Formula	Functional	Remark	Result
single hafnium adatom at the B-type step edge, with its triangular microfacet, on aluminum (111)	transition-state theory on RPBE with r2SCAN+rVV10's prefactor	the same calculation in r2SCAN+rVV10 missed its lab check on barriers; the adatom is metastable, as it's lower once it enters or rearranges the surface	hop-over (roll-over) step-descent rate per path at 25 °C 0.0041 s⁻¹; hop-over (roll-over) step-descent rate per path at 100 °C 3.6 s⁻¹; hop-over (roll-over) step-descent rate per path at 250 °C 7900 s⁻¹; hop-over (roll-over) step-descent rate per path at 400 °C 560000 s⁻¹
single indium adatom at the B-type step edge, with its triangular microfacet, on ruthenium (0001)	transition-state theory on r2SCAN+rVV10 with PBEsol's prefactor	this method missed its lab check on barriers; the program warned about an electronic state; the slab's magnetism may be an artefact	hop-over (roll-over) step-descent rate per path at 25 °C 200000 s⁻¹; hop-over (roll-over) step-descent rate per path at 100 °C 4.5e+06 s⁻¹; hop-over (roll-over) step-descent rate per path at 250 °C 1.6e+08 s⁻¹; hop-over (roll-over) step-descent rate per path at 400 °C 1.1e+09 s⁻¹
Co adatom at a close-packed Nb(110) step	transition-state theory on PBEsol	the same calculation in r2SCAN+rVV10 missed its lab check on barriers; functionals disagree on its spin	hop-over (roll-over) step-descent rate per path at 25 °C 1.3e-09 s⁻¹; hop-over (roll-over) step-descent rate per path at 100 °C 2.4e-05 s⁻¹; hop-over (roll-over) step-descent rate per path at 250 °C 1.8 s⁻¹; hop-over (roll-over) step-descent rate per path at 400 °C 890 s⁻¹
a single Ti adatom at a close-packed step of V(110)	transition-state theory on RPBE with PBEsol's prefactor	the same calculation in r2SCAN+rVV10 missed its lab check on barriers	hop-over (roll-over) step-descent rate per path at 25 °C 3.6e-07 s⁻¹; hop-over (roll-over) step-descent rate per path at 100 °C 0.0023 s⁻¹; hop-over (roll-over) step-descent rate per path at 250 °C 51 s⁻¹; hop-over (roll-over) step-descent rate per path at 400 °C 13000 s⁻¹
single chromium adatom at the B-type step edge, with its triangular microfacet, on hafnium (0001)	transition-state theory on RPBE with PBEsol's prefactor	the same calculation in r2SCAN+rVV10 missed its lab check on barriers; the search for paths was incomplete; a saddle lies slightly off the traced path	hop-over (roll-over) step-descent rate per path at 25 °C 8.5e-05 s⁻¹; hop-over (roll-over) step-descent rate per path at 100 °C 0.17 s⁻¹; hop-over (roll-over) step-descent rate per path at 250 °C 1000 s⁻¹; hop-over (roll-over) step-descent rate per path at 400 °C 130000 s⁻¹
a single Bi adatom at an A step (with a square microfacet) of Au(111)	transition-state theory on PBEsol with r2SCAN+rVV10's prefactor	the same calculation in r2SCAN+rVV10 missed its lab check on barriers	hop-over (roll-over) step-descent rate per path at 25 °C 12000 s⁻¹; hop-over (roll-over) step-descent rate per path at 100 °C 520000 s⁻¹; hop-over (roll-over) step-descent rate per path at 250 °C 3.8e+07 s⁻¹; hop-over (roll-over) step-descent rate per path at 400 °C 4.1e+08 s⁻¹
single Hf adatom at an A step (with a square microfacet) of Re(0001)	transition-state theory on RPBE with r2SCAN+rVV10's prefactor	the same calculation in r2SCAN+rVV10 missed its lab check on barriers	hop-over (roll-over) step-descent rate per path at 25 °C 0.038 s⁻¹; hop-over (roll-over) step-descent rate per path at 100 °C 21 s⁻¹; hop-over (roll-over) step-descent rate per path at 250 °C 29000 s⁻¹; hop-over (roll-over) step-descent rate per path at 400 °C 1.6e+06 s⁻¹
a single Au adatom at an A step (with a square microfacet) of Os(0001)	transition-state theory on r2SCAN+rVV10	this method missed its lab check on barriers; only a scale, as the barrier is under 3 kT	hop-over (roll-over) step-descent rate per path at 250 °C 7.6e+10 s⁻¹; hop-over (roll-over) step-descent rate per path at 400 °C 1.4e+11 s⁻¹
Hf adatom at a close-packed Ir(100) step	transition-state theory on RPBE with r2SCAN+rVV10's prefactor	the same calculation in r2SCAN+rVV10 missed its lab check on barriers	hop-over (roll-over) step-descent rate per path at 25 °C 1.4e-18 s⁻¹; hop-over (roll-over) step-descent rate per path at 100 °C 1.6e-12 s⁻¹; hop-over (roll-over) step-descent rate per path at 250 °C 1.3e-05 s⁻¹; hop-over (roll-over) step-descent rate per path at 400 °C 0.090 s⁻¹
Cu adatom at a close-packed Pt(100) step	transition-state theory on PBEsol with r2SCAN+rVV10's prefactor	the same calculation in r2SCAN+rVV10 missed its lab check on barriers	hop-over (roll-over) step-descent rate per path at 25 °C 0.0014 s⁻¹; hop-over (roll-over) step-descent rate per path at 100 °C 1.7 s⁻¹; hop-over (roll-over) step-descent rate per path at 250 °C 6100 s⁻¹; hop-over (roll-over) step-descent rate per path at 400 °C 560000 s⁻¹
single zinc adatom at the B-type step edge, with its triangular microfacet, on silver (111)	transition-state theory on PBEsol with r2SCAN+rVV10's prefactor	the same calculation in r2SCAN+rVV10 missed its lab check on barriers	hop-over (roll-over) step-descent rate per path at 25 °C 1.1e+09 s⁻¹; hop-over (roll-over) step-descent rate per path at 100 °C 5.1e+09 s⁻¹; hop-over (roll-over) step-descent rate per path at 250 °C 2.8e+10 s⁻¹; hop-over (roll-over) step-descent rate per path at 400 °C 7.4e+10 s⁻¹
a single Zr adatom at an A step (with a square microfacet) of Cu(111)	transition-state theory on r2SCAN+rVV10	this method missed its lab check on barriers; the adatom is metastable, as it's lower once it enters or rearranges the surface	hop-over (roll-over) step-descent rate per path at 25 °C 6.1e-07 s⁻¹; hop-over (roll-over) step-descent rate per path at 100 °C 0.0031 s⁻¹; hop-over (roll-over) step-descent rate per path at 250 °C 51 s⁻¹; hop-over (roll-over) step-descent rate per path at 400 °C 11000 s⁻¹
single Co adatom at an A step (with a square microfacet) of Zr(0001)	transition-state theory on RPBE with PBEsol's prefactor	the same calculation in r2SCAN+rVV10 missed its lab check on barriers; the program warned about an electronic state; functionals disagree on its spin; the slab's magnetism may be an artefact; the prefactor is assumed, and may be tenfold off	hop-over (roll-over) step-descent rate per path at 25 °C 3e+06 s⁻¹; hop-over (roll-over) step-descent rate per path at 100 °C 5e+07 s⁻¹; hop-over (roll-over) step-descent rate per path at 250 °C 1.2e+09 s⁻¹; hop-over (roll-over) step-descent rate per path at 400 °C 7e+09 s⁻¹
Pd adatom at a close-packed Ni(100) step	transition-state theory on RPBE	the same calculation in r2SCAN+rVV10 missed its lab check on barriers	hop-over (roll-over) step-descent rate per path at 25 °C 0.00028 s⁻¹; hop-over (roll-over) step-descent rate per path at 100 °C 0.46 s⁻¹; hop-over (roll-over) step-descent rate per path at 250 °C 2200 s⁻¹; hop-over (roll-over) step-descent rate per path at 400 °C 230000 s⁻¹